Calculated properties

r2SCAN+rVV10 with HSE06 band edges predicts that YF3 (101)/MgTe (10-10) has a valence offset (film less substrate) of -6.20 eV and a conduction offset (film less substrate) of 1.01 eV.
r2SCAN+rVV10 with HSE06 band edges gives F-43m CdS(100) on P-42m AgIn5Se8(001) a valence offset (film less substrate) of 0.639 eV and a conduction offset (film less substrate) of 1.57 eV.
r2SCAN+rVV10 with HSE06 band edges predicts that I41/amd TiO2(112) on I-42m Cu2HgGeS4(001) has a valence offset (film less substrate) of -2.93 eV and a conduction offset (film less substrate) of -0.420 eV.
r2SCAN+rVV10 with HSE06 band edges predicts that R-3m RbLaS2(0001) on I4/mmm BaO2(110) has a valence offset (film less substrate) of 1.50 eV and a conduction offset (film less substrate) of 1.07 eV.
r2SCAN+rVV10 with HSE06 band edges predicts that P-3m1 SnS2(0001) on R-3m KErTe2(10-14) (remark: 4f levels left out) has a valence offset (film less substrate) of -2.28 eV and a conduction offset (film less substrate) of -1.65 eV.
r2SCAN+rVV10 with HSE06 band edges gives P63/m Ba4Ta2O9(10-10) on I41/amd TaBO4(100), fit 2 a valence offset (film less substrate) of 0.968 eV and a conduction offset (film less substrate) of 1.27 eV.
r2SCAN+rVV10 with HSE06 band edges gives YVO4 (110)/ZnO (10-10) a valence offset (film less substrate) of -1.36 eV and a conduction offset (film less substrate) of 0.571 eV.
r2SCAN+rVV10 with HSE06 band edges predicts that ZnSe (110)/RbBr (110) has a valence offset (film less substrate) of 1.83 eV and a conduction offset (film less substrate) of -1.19 eV.
r2SCAN+rVV10 with HSE06 band edges predicts that CdTe (110)/Ba2ZnAs2 (010) has a valence offset (film less substrate) of -0.747 eV and a conduction offset (film less substrate) of -0.572 eV.
r2SCAN+rVV10 with HSE06 band edges gives SiO2 (001) [P4_12_12]/CaO (100) a valence offset (film less substrate) of -0.352 eV and a conduction offset (film less substrate) of 1.89 eV.
r2SCAN+rVV10 with HSE06 band edges gives BaF2 (111)/BaMg2As2 (0001), fit 2 a valence offset (film less substrate) of -5.65 eV and a conduction offset (film less substrate) of 1.61 eV.
r2SCAN+rVV10 with HSE06 band edges predicts that P63mc BeO(10-10) on I4/mmm Ba2ZrO4(001) has a valence offset (film less substrate) of -0.545 eV and a conduction offset (film less substrate) of 4.44 eV.
r2SCAN+rVV10 with HSE06 band edges gives MgAl2O4 (100)/Ba2SnO4 (001) a valence offset (film less substrate) of -1.23 eV and a conduction offset (film less substrate) of 1.62 eV.
r2SCAN+rVV10 with HSE06 band edges predicts that Fm-3m Mg2Sn(111) on Cmc21 Zn2PN3(100) has a valence offset (film less substrate) of 2.13 eV and a conduction offset (film less substrate) of -2.04 eV.
r2SCAN+rVV10 with HSE06 band edges predicts that BaF2 (110)/CdZnTe2 (100) [zincblende (110)], fit 3 has a valence offset (film less substrate) of -4.34 eV and a conduction offset (film less substrate) of 2.97 eV.
r2SCAN+rVV10 with HSE06 band edges gives SrTiO3 (110)/La2Si2O7 (011) a valence offset (film less substrate) of -0.165 eV and a conduction offset (film less substrate) of -3.78 eV.
r2SCAN+rVV10 with HSE06 band edges gives SrO (100)/GeSe (100), fit 2 a valence offset (film less substrate) of -1.99 eV and a conduction offset (film less substrate) of 1.45 eV.
r2SCAN+rVV10 with HSE06 band edges gives PbF2 (110)/Sc2S3 (001) a valence offset (film less substrate) of -1.97 eV and a conduction offset (film less substrate) of 1.52 eV.
r2SCAN+rVV10 with HSE06 band edges gives ZrGeTe4 (010)/CuInS2 (110) a valence offset (film less substrate) of 0.562 eV and a conduction offset (film less substrate) of 0.0121 eV.
r2SCAN+rVV10 with HSE06 band edges gives Fm-3m NaCl(100) on P42/m PdS(001) a valence offset (film less substrate) of -2.97 eV and a conduction offset (film less substrate) of 2.84 eV.
r2SCAN+rVV10 with HSE06 band edges predicts that hexagonal MoS2 (0001)/NaN3 (11-20) has a valence offset (film less substrate) of 0.0651 eV and a conduction offset (film less substrate) of -3.72 eV.
r2SCAN+rVV10 with HSE06 band edges gives CaF2 (110)/BaTe (100) a valence offset (film less substrate) of -5.39 eV and a conduction offset (film less substrate) of 2.05 eV.
r2SCAN+rVV10 with HSE06 band edges gives I-42d ZnGeP2(110) on P-4m2 Si3Ge(112) [diamond structure (110)] a valence offset (film less substrate) of -0.500 eV and a conduction offset (film less substrate) of 0.543 eV.
r2SCAN+rVV10 with HSE06 band edges predicts that trigonal La2O3 (0001)/Ba2ZrS4 (001) has a valence offset (film less substrate) of -1.15 eV and a conduction offset (film less substrate) of 2.76 eV.